Simulation summary

aluminum nitride, substitutional Na on the Al site, charge +2, spin 1, about C3v symmetry, nucleus: Al with 4 N at 1.86 to 1.92 Å, 1.92 Å from the atom with the most spin, mean of 3 alike; DD-PBE0 on HSE06 geometries (remark: the ground state is unsure; may be spin-contaminated; the isotropic part lacks core polarization); isotropic hyperfine parameter a for ²⁷Al -12.6 MHz; axial part b of the aluminum-27 hyperfine interaction (A∥ = A_iso + 2b) 0.49 MHz